Simulation summary

Formula	Symmetry	System	Functional	Remark	Result
TaVWRu	P4mm	-	PBEsol	-	density of states within about 0.2 eV of the Fermi level 0.521 states/eV per atom; mean Fermi velocity 3.335 10⁵ m/s
HfTaNbC3	P3m1	+1.2% isotropic strain within the (11-20) plane	rev-vdW-DF2	-	density of states within about 0.2 eV of the Fermi level 0.296 states/eV per atom
SrPd2Al	Pmmn	-	r²SCAN	-	density of states within about 0.2 eV of the Fermi level 0.342 states/eV per atom
Rh2CuSi2	P4/mbm	-	LDA	-	density of states within about 0.2 eV of the Fermi level 0.211 states/eV per atom
BaAu2Ga2	I4/mmm	+0.75% [001] uniaxial strain	LDA	-	density of states within about 0.2 eV of the Fermi level 0.565 states/eV per atom; energy relative to the unstrained cell 0.173 meV/atom; uniaxial stress, positive in tension 0.314 GPa
WNb2VC4	Pmm2	-	HSE12s	-	density of states within about 0.2 eV of the Fermi level 0.535 states/eV per atom
TaVSi2	P2/m	-	r²SCAN	doubtful: the average over energy may be far from the value at the Fermi level itself, and can even change the other way	density of states within about 0.2 eV of the Fermi level 0.578 states/eV per atom
TaSi2C3	P3m1	+2% uniaxial strain along [0001], other dimensions held	LDA+SOC	-	density of states within about 0.2 eV of the Fermi level 0.433 states/eV per atom
Ag2CuAl	Pmmm	-	LAK	doubtful: it relaxed to a cell whose proportions differ from the given one's by over 8%	density of states within about 0.2 eV of the Fermi level 0.260 states/eV per atom; mean Fermi velocity 11.31 10⁵ m/s
MgNb2B6	P6/mmm	-	HSE06	-	density of states within about 0.2 eV of the Fermi level 0.135 states/eV per atom; shear modulus (Hill average) 249.6 GPa; Young's modulus (Hill average) 567.5 GPa; elastic constant C11 638.3 GPa; elastic constant C12 77.41 GPa; elastic constant C13 109.6 GPa
Au2Te2S	C2/m	-	N12	-	density of states within about 0.2 eV of the Fermi level 0.254 states/eV per atom
NbPt2	Immm	+3% uniaxial strain along [010]	HISS	-	density of states within about 0.2 eV of the Fermi level 0.391 states/eV per atom; mean Fermi velocity 8.405 10⁵ m/s; energy relative to the unstrained cell 10.38 meV/atom; uniaxial stress, positive in tension 7.438 GPa
ordered VGe0.5Si1.5	Amm2	constrained to the W2GeSi3 lattice	r²SCAN+rVV10	-	density of states within about 0.2 eV of the Fermi level 0.425 states/eV per atom
HfNbTi2N2	Pm	-	r²SCAN	-	density of states within about 0.2 eV of the Fermi level 0.434 states/eV per atom; Drude plasma energy (mean over directions) 3.221 eV; resistivity times mean free path, ρλ (mean over directions) 17.24 10⁻¹⁶ Ω m²
Y2SiAlC	P4/mmm	constrained to the Y2GaAlC lattice	TPSS	-	density of states within about 0.2 eV of the Fermi level 0.499 states/eV per atom
LaYZn2In2	P-3m1	-	PBEsol	-	density of states within about 0.2 eV of the Fermi level 0.619 states/eV per atom; shear modulus (Hill average) 44.58 GPa; Young's modulus (Hill average) 109.5 GPa; elastic constant C11 141.8 GPa; elastic constant C12 43.27 GPa; elastic constant C13 42.96 GPa